Calculated properties

## hexagonal AgLi [P$\bar{6}$m2, hexagonal]
PBEsol results
intrinsic resistivity at 300 K: 6 μΩ·cm